Sc₂GaGeO₂ (P4/mmm) by DFT (PBEsol) -> bulk modulus K 96 GPa
ZnInPS (R3m) by HSE06 hybrid DFT -> calculated energy gap 1.68 eV
CsSc₂TaO₆(0001) surface (R3̄) by r2SCAN meta-GGA -> surface energy γ 0.27 J/m²
SrAu2Ge2 (I4/mmm) by r2SCAN meta-GGA -> density 9.71 g/cm³, crystal binding energy relative to isolated atoms 3.79 eV per atom, N(EF) 0.299 per eV per atom; vs experiment: density 9.89 g/cm³ (ThCr2Si2 type, X-ray density, X-ray diffraction)
Ti₄Be₅Si₃ (P2) by r2SCAN meta-GGA -> electrical resistivity due to phonon scattering at 300 K in the direction of highest conductivity (r²SCAN plus any spin-orbit coupling correction) 16.31 μΩ-cm
KAgGaAlO4 (P21) by r2SCAN+rVV10 -> density 4.64 g/cm³, decomposition energy ΔEd (compound minus competing phases) 79 meV/atom, crystal binding energy relative to isolated atoms 4.86 eV per atom
ZnBeTe2 (Pna21), (210) surface by r2SCAN meta-GGA -> surface energy γ 0.33 J/m²
Zr₂BeGeTe (P6̄m2) by r2SCAN+rVV10 -> enthalpy of formation -0.90 eV per atom
Ta₄CN(401̄) surface (C2/m) by r2SCAN meta-GGA -> surface energy γ 2.96 J/m²
KVCl6 (R-3) by a fit to the RPA's screening (on r2SCAN's bands) -> screening parameter 1.22 Å⁻¹
Zn₂SiS₂ (R3m), temperature: 600 by r2SCAN meta-GGA -> c-axis phonon thermal conductivity κph at T = 600 K (Boltzmann transport equation, r²SCAN meta-GGA) 7.85 W/(m K)
TaPo2Te3 (Cmcm), (041) surface by r2SCAN+rVV10 -> surface energy γ 0.19 J/m²